Q: What does harmonic transition-state theory on optB88-vdW//rev-vdW-DF2 give for the reaction Ir(acac)(CO)2* → Ir(CO)2* + acac* on Ir(211) precovered with 7.7 CO per nm² (1.82 nm² cell, acac: acetylacetonate) (remark: the same calculation in rev-vdW-DF2 missed its lab check on clean surfaces' barriers; may be too fast, as any rise to the separated fragments isn't counted)?
A: The log10 of the reaction probability per collision from the gas (300 °C, if the layer doesn't block it) is 0.0.

Task: estimate the harmonic transition-state theory on r²SCAN+rVV10//rev-vdW-DF2 result for the elementary step MoF5* → MoF4* + F* on Si-terminated MoSi2(112) (tetragonal phase) at an initial F* coverage of 14.5 nm⁻² (1.24 nm² cell) (remark: the same calculation in rev-vdW-DF2 missed its lab check on clean surfaces' barriers; the layer has a lower arrangement that the search missed; the surface itself rearranges; counts from the reactant's rearranged layer; the top may be too high, as its layer is in a higher form than the reactant's; may include a further rebuilding of the surface; may be too fast, as any rise to the separated fragments isn't counted).
Answer: log10 of the reaction probability per collision from the gas (300 °C, if the layer doesn't block it) -7.1

Q: What does harmonic transition-state theory on RPBE//rev-vdW-DF2 give for the reaction Si2H6* → 2 SiH3* on Si-terminated TaSi2(10-12) precovered with 7.9 CH3O per nm² (1.53 nm² cell) (remark: the layer has a lower arrangement that the search missed; the surface itself rearranges; counts from the reactant's rearranged layer; the top may be too high, as its layer is in a higher form than the reactant's; the search may have missed a lower arrangement of the layer; may include a further rebuilding of the surface; any barrier to entering the layer is left out)?
A: The log10 of the reaction probability per collision from the gas (300 °C, if the layer doesn't block it) is -34.5.

Task: estimate the harmonic transition-state theory on optB88-vdW//rev-vdW-DF2 result for the reaction Ru(acac)2(CO)2* → Ru(CH3C(O)CC(CH3)O)(acac)(CO)2* + H* on Al-terminated RuAl(100) precovered with 2.5 CH3 per nm² (1.61 nm² cell, acac: acetylacetonate) (remark: the same calculation in rev-vdW-DF2 missed its lab check on clean surfaces' barriers; the barrier may be far too high, as the path may not begin at the reactant's lowest pose; any barrier to entering the layer is left out; may be too fast, as any rise to the separated fragments isn't counted).
Answer: log10 of the reaction probability per collision from the gas (300 °C, if the layer doesn't block it) 0.0

Task: estimate the harmonic transition-state theory on r²SCAN+rVV10//rev-vdW-DF2 result for the reaction MoH2(EtCp)2* → MoH(EtCp)2* + H* on Mo(110) precovered with 9.1 NH per nm² (1.75 nm² cell) (remark: the same calculation in rev-vdW-DF2 missed its lab check on clean surfaces' barriers; the layer has a lower arrangement that the search missed; the barrier may be far too high, as the path may not begin at the reactant's lowest pose; may be too fast, as any rise to the separated fragments isn't counted).
Answer: log10 of the reaction probability per collision from the gas (300 °C, if the layer doesn't block it) 0.0

Q: What does harmonic transition-state theory on r²SCAN+rVV10//rev-vdW-DF2 give for the reaction SiH2I2* → SiH2I* + I* on Si-terminated NbSi2(10-12) precovered with 9.1 Cl per nm² (1.53 nm² cell) (remark: the same calculation in rev-vdW-DF2 missed its lab check on clean surfaces' barriers; the layer has a lower arrangement that the search missed; the surface itself rearranges; counts from the reactant's rearranged layer; the top may be too high, as its layer is in a higher form than the reactant's; the search may have missed a lower arrangement of the layer; may include a further rebuilding of the surface)?
A: The log10 of the reaction probability per collision from the gas (300 °C, if the layer doesn't block it) is -29.9.

Task: estimate the harmonic transition-state theory on rev-vdW-DF2 result for CH3CH2I* → C2H5* + I* on Rh(111) precovered with 9.9 CO/nm² (1.01 nm² cell) (remark: this method missed its lab check on clean surfaces' barriers; any barrier to entering the layer is left out).
Answer: log10 of the reaction probability per collision from the gas (300 °C, if the layer doesn't block it) -4.7

Task: estimate the harmonic transition-state theory on rev-vdW-DF2 result for the reaction AlCl3* → AlCl2* + Cl* on Al/Ni-terminated NiAl(110) precovered with 3.7 (Cp) per nm² (1.64 nm² cell) (remark: this method missed its lab check on clean surfaces' barriers; the saddle has no imaginary mode on a rigid slab; any barrier to entering the layer is left out; may be too fast, as any rise to the separated fragments isn't counted).
Answer: log10 of the reaction probability per collision from the gas (300 °C, if the layer doesn't block it) -5.1

Q: What does harmonic transition-state theory on RPBE//rev-vdW-DF2 give for HCOOH* → COOH* + H* on Ru(10-15) at a p-cymene precoverage of 0.6 nm⁻² (1.69 nm² cell, cymene: p-cymene) (remark: the search may have missed a lower arrangement of the layer; any barrier to entering the layer is left out)?
A: The log10 of the reaction probability per collision from the gas (300 °C, if the layer doesn't block it) is -2.3.

Task: estimate the harmonic transition-state theory on RPBE//rev-vdW-DF2 result for the reaction Si2Cl6* → SiCl2SiCl3* + Cl* on Co/Si-terminated CoSi(100) precovered with 1.3 iPr-amd per nm² (1.56 nm² cell, iPr-amd: N,N'-diisopropylacetamidinate) (remark: may be too fast, as any rise to the separated fragments isn't counted).
Answer: log10 of the reaction probability per collision from the gas (300 °C, if the layer doesn't block it) -18.4

Q: What does harmonic transition-state theory on optB88-vdW//rev-vdW-DF2 give for the splitting of surface-bound SiCl2 into adsorbed SiCl and one chlorine adatom on the silicon-terminated (110) face of Mo3Si precovered with 14.8 nitrogen atoms per square nanometer (1.35 nm² cell) (remark: the same calculation in rev-vdW-DF2 missed its lab check on clean surfaces' barriers; the layer has a lower arrangement that the search missed; the surface itself rearranges; may include a further rebuilding of the surface; any barrier to entering the layer is left out)?
A: The log10 of the reaction probability per collision from the gas (300 °C, if the layer doesn't block it) is 0.0.

Task: estimate the harmonic transition-state theory on optB88-vdW//rev-vdW-DF2 result for the reaction Ni(iPr-amd)2* → Ni(CH3CH(CH3)NC(CH2)NCH(CH3)CH3)(iPr-amd)* + H* on Ni/Si-terminated NiSi(111) precovered with 3.9 CH3 per nm² (1.54 nm² cell, iPr-amd: N,N'-diisopropylacetamidinate) (remark: the same calculation in rev-vdW-DF2 missed its lab check on clean surfaces' barriers; the surface itself rearranges; the layer rearranges into a higher form than its reference, and a lower one may exist; may be too fast, as any rise to the separated fragments isn't counted).
Answer: log10 of the reaction probability per collision from the gas (300 °C, if the layer doesn't block it) -11.7

Task: estimate the harmonic transition-state theory on optB88-vdW//rev-vdW-DF2 result for the elementary step Al(C2H5)3* → Al(C2H5)2* + C2H5* on RhAl(110) (Al/Rh termination) precovered with 9.9 F per nm² (1.01 nm² cell) (remark: the same calculation in rev-vdW-DF2 missed its lab check on clean surfaces' barriers; the layer has a lower arrangement that the search missed; the surface itself rearranges; counts from the reactant's rearranged layer; the top may be too high, as its layer is in a higher form than the reactant's; the search may have missed a lower arrangement of the layer; may include a further rebuilding of the surface; any barrier to entering the layer is left out; may be too fast, as any rise to the separated fragments isn't counted).
Answer: log10 of the reaction probability per collision from the gas (300 °C, if the layer doesn't block it) 0.0

Task: estimate the harmonic transition-state theory on RPBE//rev-vdW-DF2 result for the reaction AlCl3* → AlCl2* + Cl* on Al-terminated γ-TiAl(110) precovered with 8.8 CH3 per nm² (1.37 nm² cell) (remark: the layer has a lower arrangement that the search missed; the surface itself rearranges; counts from the reactant's rearranged layer; the search may have missed a lower arrangement of the layer; may include a further rebuilding of the surface; the layer is metastable; any barrier to entering the layer is left out; no saddle, and the path may rise further; may be too fast, as any rise to the separated fragments isn't counted).
Answer: log10 of the reaction probability per collision from the gas (300 °C, if the layer doesn't block it) -14.1

Task: estimate the harmonic transition-state theory on RPBE//rev-vdW-DF2 result for the reaction Si3H8* → SiH3SiHSiH3* + H* on Si-terminated NiSi2(111) precovered with 1.7 PF3 per nm² (1.15 nm² cell).
Answer: log10 of the reaction probability per collision from the gas (300 °C, if the layer doesn't block it) -13.0

Q: What does harmonic transition-state theory on r²SCAN+rVV10//rev-vdW-DF2 give for Al(CH3)3* → Al(CH3)2* + CH3* on Br-precovered, Al-terminated Al3Ti(110) (8.6 Br/nm²) (1.4 nm² cell) (remark: the same calculation in rev-vdW-DF2 missed its lab check on clean surfaces' barriers; the layer has a lower arrangement that the search missed; the surface itself rearranges; counts from the reactant's rearranged layer; the top may be too high, as its layer is in a higher form than the reactant's; may include a further rebuilding of the surface; any barrier to entering the layer is left out)?
A: The log10 of the reaction probability per collision from the gas (300 °C, if the layer doesn't block it) is -9.0.

Task: estimate the harmonic transition-state theory on RPBE//rev-vdW-DF2 result for the reaction Pt(CH3)2(cod)* → Pt(CH2)(CH3)(cod)* + H* on Pt(111) (cod: 1,5-cyclooctadiene) (remark: it probably has a faster way to split).
Answer: log10 of the reaction probability per collision from the gas (300 °C) -16.3

Task: estimate the harmonic transition-state theory on rev-vdW-DF2 result for the reaction AlCl3* → AlCl2* + Cl* on Al-terminated θ-CuAl2(001) precovered with 2.2 hfac per nm² (1.83 nm² cell, hfac: hexafluoroacetylacetonate) (remark: this method missed its lab check on clean surfaces' barriers; the surface itself rearranges; counts from the reactant's rearranged layer; the search may have missed a lower arrangement of the layer; may be too fast, as any rise to the separated fragments isn't counted).
Answer: log10 of the reaction probability per collision from the gas (300 °C, if the layer doesn't block it) 0.0

Q: What does harmonic transition-state theory on r²SCAN+rVV10//rev-vdW-DF2 give for the reaction Ru(CO)4* → Ru(CO)3* + CO* on Ru/Si-terminated CsCl-type RuSi(110) precovered with 4.1 CO per nm² (0.97 nm² cell) (remark: the same calculation in rev-vdW-DF2 missed its lab check on clean surfaces' barriers; the barrier may be too high, as the path starts above the reactants' lowest state; the saddle has no imaginary mode on a rigid slab; may be too fast, as any rise to the separated fragments isn't counted)?
A: The log10 of the reaction probability per collision from the gas (300 °C, if the layer doesn't block it) is 0.0.

Task: estimate the harmonic transition-state theory on rev-vdW-DF2 result for the reaction SiH3CH3* → CH3* + SiH3* on Si-terminated PtSi(011) (axes b < a < c) precovered with 5.1 F per nm² (1.58 nm² cell) (remark: this method missed its lab check on clean surfaces' barriers).
Answer: log10 of the reaction probability per collision from the gas (300 °C, if the layer doesn't block it) -18.9

Task: estimate the harmonic transition-state theory on RPBE//rev-vdW-DF2 result for the reaction Co(acac)3* → Co(acac)2* + acac* on Si-terminated CoSi2(111) precovered with 4.0 Si per nm² (1.49 nm² cell, acac: acetylacetonate) (remark: DFT didn't follow the whole path).
Answer: log10 of the reaction probability per collision from the gas (300 °C) -12.2

Task: estimate the harmonic transition-state theory on r²SCAN+rVV10//rev-vdW-DF2 result for the splitting of surface-bound TaBr5 into adsorbed TaBr4 and one bromine adatom on the aluminum-terminated (110) face of Al3Ta precovered with 17.2 hydrogen atoms per square nanometer (1.4 nm² cell) (remark: the same calculation in rev-vdW-DF2 missed its lab check on clean surfaces' barriers; the saddle has no imaginary mode on a rigid slab; the surface itself rearranges; the layer rearranges into a higher form than its reference, and a lower one may exist; the search may have missed a lower arrangement of the layer; may include a further rebuilding of the surface; any barrier to entering the layer is left out; the saddle is mainly another motion than the bond's breaking; may be too fast, as any rise to the separated fragments isn't counted).
Answer: log10 of the reaction probability per collision from the gas (300 °C, if the layer doesn't block it) 0.0

Task: estimate the harmonic transition-state theory on r²SCAN+rVV10//rev-vdW-DF2 result for the reaction AlH3(N(CH3)3)* → AlH2(N(CH3)3)* + H* on Al/Ir-terminated IrAl(110) precovered with 9.8 F per nm² (1.02 nm² cell) (remark: the same calculation in rev-vdW-DF2 missed its lab check on clean surfaces' barriers; the layer has a lower arrangement that the search missed; the surface itself rearranges; counts from the reactant's rearranged layer; the top may be too high, as its layer is in a higher form than the reactant's; the search may have missed a lower arrangement of the layer; may include a further rebuilding of the surface; may be too fast, as any rise to the separated fragments isn't counted).
Answer: log10 of the reaction probability per collision from the gas (300 °C, if the layer doesn't block it) 0.0

Q: What does harmonic transition-state theory on r²SCAN+rVV10//rev-vdW-DF2 give for WOCl4* → WOCl3* + Cl* on I-precovered, Si-terminated tetragonal WSi2(112) (5.6 I/nm²) (1.24 nm² cell) (remark: the same calculation in rev-vdW-DF2 missed its lab check on clean surfaces' barriers; the layer has a lower arrangement that the search missed; the barrier may be too high, as the path starts above the reactants' lowest state; the saddle has no imaginary mode on a rigid slab; the surface itself rearranges; the layer rearranges into a higher form than its reference, and a lower one may exist; may include a further rebuilding of the surface; any barrier to entering the layer is left out; may be too fast, as any rise to the separated fragments isn't counted)?
A: The log10 of the reaction probability per collision from the gas (300 °C, if the layer doesn't block it) is -3.3.